Simulation summary

SrCd3Ti4O12 (space group Im-3) by r²SCAN → volume 11.2 Å³/atom
Ca3In11 (space group Immm) by r²SCAN → states at the Fermi level 0.35 per eV per atom
K2P2S6 (space group Immm) by r2SCAN+rVV10 → distance to the next valence band 0.14 eV
K3Pb2CeSe6 (space group C2/m) by r2SCAN+rVV10 → interband ε2 (0.5 eV) 0.61, interband ε2 (0.75 eV) 2.5, interband ε2 (1 eV) 2.3, interband ε2 (1.25 eV) 3.3, interband ε2 (1.5 eV) 3.1, interband ε2 (2 eV) 4.2
La2MgCu3Ge4 (space group P-4m2) by r²SCAN → elastic constant (C11) 143 GPa, elastic constant (C12) 52.7 GPa, elastic constant (C13) 70.0 GPa, elastic constant (C33) 128 GPa, elastic constant (C44) 63.7 GPa, elastic constant (C66) 50.1 GPa
HfTiIr2Sb2 (space group Pm) by r²SCAN → bulk over shear modulus 2.28, longitudinal sound speed 4.78 km/s, transverse sound speed 2.51 km/s, mean sound speed 2.81 km/s, Debye temperature 308 K, minimum lattice thermal conductivity 0.74 W/(m K)
C16H17N3O3 (space group P-1) by r2SCAN+rVV10 shifted to the HSE06 gap → refractive index at long wavelengths 1.72, electronic permittivity 2.97, refractive index at 589 nm 1.76, birefringence at long wavelengths 0.155, birefringence at 589 nm 0.180, Abbe number 26
cubic perovskite barium cerium oxide by r²SCAN → r2SCAN gap without the coupling 2.62 eV; vs measured: BaCeO3 (perovskite, Pnma): band gap 3.2 eV
La3ZrAs4 (space group Cmmm) by r2SCAN+rVV10 → elastic constant (C11) 147 GPa, elastic constant (C12) 27.3 GPa, elastic constant (C13) 77.4 GPa, elastic constant (C22) 200 GPa, elastic constant (C23) 25.0 GPa, elastic constant (C33) 144 GPa
Sr2Ag4Ga3Al (space group P-4m2) by r²SCAN → resistivity times mean free path along worst axis 32.8 ×10⁻¹⁶ Ω m²
AgBSe2 (space group C2/m) by r2SCAN+SOC → r2SCAN gap with the coupling 1.08 eV
ScMgZnAl (space group Pmmm) by r²SCAN → interband ε2 (3 eV) 15, interband ε2 (5 eV) 8.0
Ge2BrF4 (space group C2) by HSE06 → calculated least direct gap 4.56 eV, calculated band gap with spin-orbit coupling 4.42 eV
CH6N8O5 (space group P21/m) by r2SCAN+rVV10 → distance to the next valence band 0.00 eV
NaCl-type thorium nitride by r²SCAN → wavelength (dip in reflectance) 420 nm, reflectance (dip in reflectance) 6 %
Sc2Ni3Ga (space group P63/mmc) by r²SCAN → colour CIELAB (L*) 82, colour CIELAB (a*) 3, colour CIELAB (b*) 3, colour CIELAB (C*) 4